Simulation summary

We ran ωB97M-V/SMD//B3LYP-D4 on the aqueous cleavage of the Si-O bond of Si(CH3)3-OSiH3 (a cluster model of a low-k organosilicate) by H2O2 (keeping its O-O bond) (3 further explicit waters, etchant at 1 mol/L, associative path) (remark: this method missed its lab check) and found that its gas-phase electronic contribution to ΔG‡ at 25 °C is 62.3 kJ mol⁻¹, its continuum solvation correction ΔΔG_solv to the free-energy barrier at 25 °C is 11.7 kJ mol⁻¹, its ZPE correction to the activation free energy at 25 °C is 5.2 kJ mol⁻¹, its thermal enthalpy contribution to the Gibbs free energy of activation at 25 °C is -3.4 kJ mol⁻¹ and its −TΔS‡ at 25 °C is 60.7 kJ mol⁻¹.
We ran PBEsol + transition-state theory with r²SCAN vibrations on the Si adatom on Si-terminated ThSi2-type LaSi2(112) (ideal cut, lowest-energy termination) (remark: the same calculation in r2SCAN missed its lab check on pure metals' adatoms; this ideal face wouldn't be stable in equilibrium) and found that its decimal logarithm of the defect diffusivity in cm²/s for surface migration across [1̄10] at 300 °C is -13.8.
We ran r²SCAN+rVV10 on the CuCl(110) facet (1.60 nm² cell) (remark: the whole slab distorted, so it may not be the real surface) and found that its highest occupied state of the slab relative to the vacuum level is -5.49 eV and its CBM of the slab vs. vacuum is -3.88 eV.
When C substituting for Si at the (101) twin boundary in MnP-type NiSi (one solute atom per 1.01 nm²) is calculated with GGA-PBEsol (remark: not checked against measurements; the fracture surfaces are metastable), the ΔW_sep per solute atom (Rice-Wang), solute at the most stable site of either fracture surface, negative for embrittlement is -1.21 eV.
When S diffusing interstitially in RuSi (Pm3̄m, no. 221) is calculated with r²SCAN (remark: not checked against measurements; the small cell strains the interstitial, raising its energy; the small cell strains the saddle, raising its energy), the migration barrier for 3D diffusion without ZPE correction is 1.08 eV and the 3D migration energy barrier E_m with zero-point correction is 1.07 eV.
When the reaction [C4H12NSi]* + Ru(tmm)(CO)3 → [C4H12NSi]Ru(tmm)(CO)2* + CO (Ru(tmm)(CO)3 = tricarbonyl(trimethylenemethane)ruthenium) at a full inhibitor layer of bis(dimethylamino)dimethylsilane (bound by SiMe2(NMe2)2 + H* → SiC4H12N* + C2H7N; 3.1 per nm²) on amorphous Ta₂O₅ with 4.7 OH/nm² (1.27 nm² cell) is calculated with optB88-vdW//r²SCAN+rVV10 (remark: not checked against measurements; one patch of a glass that a learned potential made; the slab has a lower form), the E(adsorbed products) − E(separated reactants) is 0.69 eV and the reaction energy from the separated reactants to the separated products is 0.95 eV.
We ran LAK on r²SCAN geometries on an H atom (of a hydroxyl; nearest O at 0.995 and 1.76 Å; its O has Zn at 1.94 Å (which has 4 O), Zn at 1.95 Å (4 O), In at 2.56 Å (4 O)) at interstitial H (charge -1; as a hydroxyl; nearest metals Zn at 2.4 Å, Zn at 2.4 Å, Zn at 2.4 Å, Zn at 2.9 Å and Zn at 3.0 Å) in a-InGaZnO₄ (remark: such values missed their lab check, which had only other elements; a learned potential made the glass; metals trap two of the electrons, and in HSE06 such forms are almost never as stable as charge +1; includes a lasting rearrangement of the glass) and found that its ²H C_Q is 0.203 MHz and its quadrupolar asymmetry is 0.03.
We ran one-shot HSE06 on r²SCAN+rVV10 orbitals and geometries on a free-standing (010) slab of monoclinic (P21/c) HfO₂ with 6 cation layers (with 2 × (O replaced by NH) on each face per 26 Å² cell) (remark: not checked against measurements) and found that its surface formation energy (mean of both faces, relative to the crystal and free NH3 and H2O at 0 K) is 2.6 J m⁻², its relative energy (references: monoclinic P21/c bulk, free NH₃ and free H₂O, 0 K) is 719.0 meV per cation and its E(products) − E(reactants) per O replaced by NH when the bare slab reacts with NH₃ and liberates H₂O is 0.979 eV.
We ran r²SCAN+rVV10 on W(110) with adsorbed SiH₂I₂ and no other surface species or termination layer (coverage 0.88 per nm², intact) (remark: this method missed its lab check; at best metastable, as a reacted form is lower in r2SCAN+rVV10) and found that its adsorption energy (negative if bound) is -3.78 eV.
We ran r²SCAN on HSE06 geometries on the v_B–v_N pair in cubic BN (charge +1, spin 1/2, about Cs symmetry) and found that its spin population summed over all B atoms is -0.02 electrons and its spin population summed over all N atoms is 1.02 electrons.
When a freestanding nanowire (growth direction [100], diameter 0.8 nm) of MoSi₂ (I4/mmm, no. 139) (12 atoms per repeat, as Mo4Si8) is calculated with r²SCAN (remark: not checked against measurements), the excess energy with respect to bulk at 0 K is 1.114 eV atom⁻¹ and the excess energy per unit nominal surface area at 0 K is 2.66 J m⁻².
We ran r²SCAN+rVV10 with PBEsol's Born charges and ε∞ on CdHfO₃ in its perovskite form (stress-free, space group R3c, pseudocubic axes a ≤ b ≤ c, single domain at 0 K and fixed strain) (remark: not checked against measurements) and found that its lowest principal static k-value is 20.9, its middle eigenvalue of ε_static is 20.9 and its static relative permittivity ε_r (maximum principal value) is 31.3.
We ran optB88-vdW//rev-vdW-DF2 on Al(N(CH3)2)2(Me-amd) adsorbed on Al-terminated θ-CuAl2(001) (Me-amd: N,N'-dimethylacetamidinate) (remark: the same calculation in rev-vdW-DF2 missed its lab check) and found that its adsorption energy E_ads (negative = bound) is -2.68 eV and its ΔE_form (ref. Al(s), CH₄(g), NH₃(g), H₂(g)) is 3.63 eV.
When Σ3 (111)[11̄0] STGB in fcc Ag is calculated with RPBE (remark: not checked against measurements), the work of separation (W_sep) is 1.11 J m⁻².
When the gas-phase dissociative ionization e⁻ + ZnMe2(NH3) → ZnMe(NH3) + CH3⁺ + 2 e⁻ is calculated with B2GP-PLYP-D3(BJ)//ωB97X-D3(BJ) (remark: not checked against measurements), the E_th (thermochemical, 0 K) is 12.89 eV.
When the gas-phase dissociative ionization e⁻ + RhCp(py) → Rh(py)⁺ (rearranged) + Cp + 2 e⁻ (py: pyridine) is calculated with PBE0-D3(BJ)//ωB97X-D3(BJ) (remark: not checked against measurements), the E_th (thermochemical, 0 K) is 9.82 eV.
When electron-impact cracking of SiHClI₂ gas to SiHClI⁺ + I + 2e⁻ is calculated with ωB97M-V//ωB97X-D3(BJ) (remark: not checked against measurements), the E_th (thermochemical, 0 K) is 10.52 eV.
We ran rev-vdW-DF2 on CCHCHCHC* dissociation into CHCHCHC* and C* on Rh(111) with 6.0 preadsorbed O atoms per nm² (1.01 nm² cell) (remark: not checked against measurements) and found that its energy change of the surface reaction, each species adsorbed on its own is 1.05 eV.
When the aqueous reaction H2O + H9N3O2Si3 (SMILES O[Si]1(O)N[SiH2]N[SiH2]N1) → Si(OH)3(NHSiH2NHSiH2NH2) (undissociated molecules at 1 mol/L in pure water, no explicit solvent) is calculated with DLPNO-CCSD(T)/CBS//B3LYP-D4 plus ωB97M-V/SMD solvation (remark: checked against only a few measurements), the ΔG_rxn at 25 °C is -25.2 kJ mol⁻¹.
When surface-bound Al(CH₃)₂I on aluminum-terminated Al₃Ta(110) is calculated with optB88-vdW//rev-vdW-DF2 (remark: the same calculation in rev-vdW-DF2 missed its lab check; some starts fell apart, so it may be short-lived), the adsorption energy E_ads (negative = bound) is -1.58 eV and the ΔE_form (ref. Al(s), CH₄(g), HI(g), H₂(g)) is -1.51 eV.
We ran transition-state theory on HSE06-D3(BJ)//r²SCAN+rVV10 on the reaction [C6H4N3]* + MoO2Cl2 → Cl* + [C6H4N3]MoO2Cl at a full inhibitor layer of benzotriazole (bound by benzotriazole + NH2* → C6H4N3* + NH3; 3.4 per nm²), less one molecule per cell, on amorphous Si3N4 with 4.3 NH2 and 4.3 NH per nm² (1.16 nm² cell, gas at 10 Pa) (remark: not checked against measurements; its edge-sharing tetrahedra may be unusually reactive; one patch of a glass that a learned potential made; the slab has a lower form; with estimated vibrations) and found that its log10 k in s⁻¹ for the product desorption step at 400 °C is 12.7.
When an N atom (bonded to 4 Si at 1.79 to 2.02 Å; 5.9 Å from the defect's centre; 1.7 Å into the amorphous Si4O5N2 from the interface) at a Si vacancy (charge 0; 1.8 Å into the Si from the interface) in a stack of Si₄O₅N₂-covered Si(001) is calculated with PBEsol ΔSCF on HSE06 geometries (remark: atoms' shifts narrowly missed their lab check; one small model of the interface; atoms move off their sites), the final-state contribution to the N 1s core-level shift relative to the same atom without the defect is -0.58 eV.
We ran r²SCAN molecular dynamics on the recoil ejection of Br from the surface of initially adsorbate-free Cu(111) slab with Br added at an areal density of 1.5 nm⁻² (kick along the outward normal to the Br atom, which has 3 Br-Cu bonds to the surface and is outermost, 0.66 nm² cell at 0 K, one trajectory after a recoil of 3.488 eV) and found that its ΔE_pot at 21.04 fs is 0.62 eV, its ΔE_pot at 39.23 fs is 1.31 eV, its ΔE_pot at 65.46 fs is 2.06 eV, its ΔE_pot at 92.57 fs is 2.53 eV and its ΔE_pot at 134.42 fs is 2.76 eV.
When the gas-phase dissociation SiH3(OEt)⁺ → SiH2(OEt) + H⁺ is calculated with ωB97M-V//ωB97X-D3(BJ) (remark: not checked against measurements), the energy of dissociation at 0 K is 7.50 eV.
When the gas-phase dissociative ionization e⁻ + Ga(OMe)3 → Ga(OMe)2⁺ + OCH3 + 2 e⁻ is calculated with CCSD(T)//ωB97X-D3(BJ) (remark: not checked against measurements), the E_th (thermochemical, 0 K) is 11.24 eV.
When the gas-phase dissociative ionization e⁻ + Al(tBu)2 → Al(tBu)⁺ + tBu + 2 e⁻ is calculated with r²SCAN-D4//ωB97X-D3(BJ) (remark: not checked against measurements), the E_th (thermochemical, 0 K) is 8.15 eV.
When the dissociative (e,2e) reaction of gas-phase RuF₂(CO) leading to neutral RuF(CO) and the F⁺ ion is calculated with r²SCAN-D4//ωB97X-D3(BJ) (remark: not checked against measurements), the E_th (thermochemical, 0 K) is 21.99 eV.
When the first intermediate in the aqueous cleavage of the Si-Si bond of SiH3-SiH3 (a cluster model of silicon) by OH⁻ with N(CH3)4⁺ (3 further explicit waters, etchant at 1 mol/L, its parts already together, associative path; at this point: adduct) is calculated with B3LYP-D4/C-PCM, the length of the Si–Si bond to the leaving group is 2.354 Å, the new Si–O bond length is 1.908 Å and the angle between the newly formed bond and the leaving-group bond is 95 deg.
We ran HSE06 on substitutional P on the Se site in freestanding 1T-SnSe₂ monolayer (remark: such sites, shapes and spins missed their lab check) and found that its net spin polarization N_↑ − N_↓ in the +2 charge state is 1 Bohr magnetons, its d_min(P–Se) in charge state +2 is 2.26 Å, its Bader (QTAIM) charge of the P atom, q = +2 is -0.11 e, its net spin polarization N_↑ − N_↓ in the +1 charge state is 0.0 Bohr magnetons, its d_min(P–Se) in charge state +1 is 2.25 Å and its Bader (QTAIM) charge of the P atom, q = +1 is -0.23 e.
When an N vacancy in a stack of amorphous ZrO2 between TiN(001) electrodes with 5.2 more O per nm² (in the electrode's outer plane at interface 1, at a site bonded to 5 Ti, 8.6×10¹³ per cm²) is calculated with r²SCAN (remark: one site in one model; the defect moves or rebonds away from this site; includes another atom's leaving its site; includes a wider rearrangement of the stack; not checked against measurements), the formation energy with E_F at the electrode Fermi level, relative to N₂ molecules is -1.03 eV.
We ran scalar-relativistic r²SCAN on the isolated neutral Be–Sr diatomic system (lowest electronic state found, classical scattering by the repulsive part of the potential, by centre-of-mass energy) (remark: not checked against measurements) and found that its momentum-transfer cross section at 100 eV is 2.42 Å², its momentum-transfer cross section at 300 eV is 1.22 Å², its momentum-transfer cross section at 1000 eV is 0.516 Å² and its momentum-transfer cross section at 3000 eV is 0.199 Å².
When the oxidation by aqueous H₂O₂ of the Si–Si bond in silicon modeled as a SiH₂(OH)–Si(OH)₃ cluster (3 further explicit waters, etchant at 1 mol/L, multistep oxidation) is calculated with DLPNO-CCSD(T)/CBS//B3LYP-D4 plus ωB97M-V/SMD solvation (remark: this method missed its lab check; in ωB97M-V/SMD it lies below a neighboring minimum, so is no barrier from that side), the ΔG_TS1 vs. isolated reactants (Si–O bond making plus 2 H transfers, T = 25 °C) is 87.6 kJ mol⁻¹.